Computed values

At the MS-B86bl level, monoclinic AlNi (C2/m) (-1.5% (001) biaxial strain) shows a density of states within about 0.2 eV of the Fermi level of 0.365 states/eV per atom. At the SCAN level, Hf2MoMn3 (R-3m) (remark: doubtful) shows a density of states within about 0.2 eV of the Fermi level of 0.689 states/eV per atom, a spin polarisation near the Fermi level of -17.26 % and a largest spin moment on one atom of 2.132 μB. At the r²SCAN+rVV10 level, trigonal Ni2MoS2Se4 (P3m1) shows a density of states within about 0.2 eV of the Fermi level of 0.438 states/eV per atom. At the WC level, tetragonal Sc3ZrNi2 (P4/mmm) (at the lattice parameters of Sc3ZrPd2) shows a density of states within about 0.2 eV of the Fermi level of 1.137 states/eV per atom. At the LDA level, hexagonal Co3Cu (P-6m2) shows a density of states within about 0.2 eV of the Fermi level of 0.998 states/eV per atom, a mean Fermi velocity of 2.733 10⁵ m/s, a spin polarisation near the Fermi level of -60.56 % and a largest spin moment on one atom of 1.555 μB. At the LDA level, tetragonal YFeGa (P4/nmm) (+2% (110) biaxial strain) shows a density of states within about 0.2 eV of the Fermi level of 0.775 states/eV per atom. According to r2SCAN, tetragonal Cd4SnSe5 (I4/mmm) (+0.75% uniaxial deformation along [110]) has a density of states within about 0.2 eV of the Fermi level of 0.119 states/eV per atom, an energy relative to the unstrained cell of 0.244 meV/atom and a uniaxial stress, positive in tension of 0.627 GPa. At the rMS-RPBEl level, trigonal Al3PAs2 (P-3m1) (remark: doubtful) shows a density of states within about 0.2 eV of the Fermi level of 0.336 states/eV per atom. According to M06-SX, rhombohedral tantalum(IV) sulfide (TaS2) (R-3m) (at p = 6 GPa) has a density of states within about 0.2 eV of the Fermi level of 0.319 states/eV per atom and a mean Fermi velocity of 7.935 10⁵ m/s. At the r2SCAN level, hexagonal YIr2Zn3 (P6/mmm) shows a density of states within about 0.2 eV of the Fermi level of 0.856 states/eV per atom. According to HSE06, tetragonal La2Y2In2O (I4/mmm) has a density of states within about 0.2 eV of the Fermi level of 0.310 states/eV per atom, a shear modulus (Hill average) of 40.13 GPa, a Young's modulus (Hill average) of 98.98 GPa, an elastic constant C11 of 122.8 GPa, an elastic constant C12 of 48.96 GPa and an elastic constant C13 of 28.92 GPa. According to HSE06, A15 Cr3Rh (Pm-3n) (+0.5% biaxial strain in the (001) plane) has a density of states within about 0.2 eV of the Fermi level of 0.792 states/eV per atom, an energy relative to the unstrained cell of 1.045 meV/atom and a mean in-plane stress, positive in tension of 2.940 GPa. At the vdW-DF-cx level, VNi7 (Fm-3m) shows a density of states within about 0.2 eV of the Fermi level of 1.328 states/eV per atom, a spin polarisation near the Fermi level of -32.11 % and a largest spin moment on one atom of 0.449 μB. According to r²SCAN+rVV10, rhombohedral ZrTiV3Ni (R3m) (at the lattice parameters of ZrTiV3Ir) has a density of states within about 0.2 eV of the Fermi level of 1.000 states/eV per atom. According to BEEF-vdW, hexagonal YNi2Ga (P63/mmc) ((0001) biaxial strain, ε∥ = -4.5%, ε⊥ = 0) has a density of states within about 0.2 eV of the Fermi level of 0.584 states/eV per atom, an energy relative to the unstrained cell of 65.77 meV/atom and a mean in-plane stress, positive in tension of -15.15 GPa. At the mTASK level, monoclinic Mg2B3 (C2/m) shows a density of states within about 0.2 eV of the Fermi level of 0.338 states/eV per atom. At the SOGGA11 level, tetragonal BaPtGe3 (I4mm) shows a density of states within about 0.2 eV of the Fermi level of 0.359 states/eV per atom. At the TPSS level, tetragonal Ta3Ni4 (I4/mmm) shows a density of states within about 0.2 eV of the Fermi level of 0.511 states/eV per atom. At the r2SCAN level, tetragonal SrAgAl3Ga3 (P4mm) (-1% (100) biaxial strain) (remark: doubtful) shows a density of states within about 0.2 eV of the Fermi level of 0.225 states/eV per atom. At the PBEsol level, tetragonal La2Ru4GeSb3 (P-4m2) (at the lattice parameters of La2Ni4GeSb3) (remark: doubtful) shows a density of states within about 0.2 eV of the Fermi level of 0.644 states/eV per atom. According to r2SCAN, TaNb4Mo5 (P4/mmm) (remark: doubtful) has a density of states within about 0.2 eV of the Fermi level of 0.651 states/eV per atom. At the HSE03 level, tetragonal HfTiZr4Si4 (P4/m) ((001) biaxial strain, ε∥ = +2%, ε⊥ = 0) shows a density of states within about 0.2 eV of the Fermi level of 0.704 states/eV per atom, an energy relative to the unstrained cell of 15.39 meV/atom and a mean in-plane stress, positive in tension of 6.571 GPa. At the r2SCAN level, tetragonal LiTiSn2O6 (I4/m) shows a density of states within about 0.2 eV of the Fermi level of 0.238 states/eV per atom. According to r²SCAN+rVV10, La2Co2Sn (R-3m) has a density of states within about 0.2 eV of the Fermi level of 1.071 states/eV per atom. At the optB88-vdW level, monoclinic Ag4Sn (C2/m) (+3.6% (100) biaxial strain) shows a density of states within about 0.2 eV of the Fermi level of 0.267 states/eV per atom. At the HSE06 level, rhombohedral Hf5C4O (R-3m) shows a density of states within about 0.2 eV of the Fermi level of 0.233 states/eV per atom. At the PBEsol level, tetragonal La2Ir3RhGe4 (P-4m2) (at p = 10 GPa) (remark: doubtful: the k-mesh, or the interpolation on it, may be too coarse) shows a density of states within about 0.2 eV of the Fermi level of 0.552 states/eV per atom. At the rSCAN level, hexagonal Nb4GaC2P (P-6m2) (at p = 4.5 GPa) shows a density of states within about 0.2 eV of the Fermi level of 0.354 states/eV per atom. At the OFR2 level, Au3Mg (I4/mmm) shows a density of states within about 0.2 eV of the Fermi level of 0.293 states/eV per atom and a mean Fermi velocity of 11.54 10⁵ m/s. At the SCAN+rVV10 level, orthorhombic YNiCu (Pmma) shows a density of states within about 0.2 eV of the Fermi level of 0.627 states/eV per atom. According to MS0, monoclinic MgHgSe2 (C2/m) has a density of states within about 0.2 eV of the Fermi level of 0.281 states/eV per atom. At the r²SCAN+rVV10 level, orthorhombic Pd6AuAl2 (Fmmm) shows a density of states within about 0.2 eV of the Fermi level of 0.361 states/eV per atom.